With r²SCAN, we obtain for the (001) surface of CaTi2N3 (space group Immm) a work function of 2.02 eV. Calculations on the (0001) surface of Au3Pb2 (space group P-3m1) with r2SCAN+rVV10 yield a work function of 3.76 eV.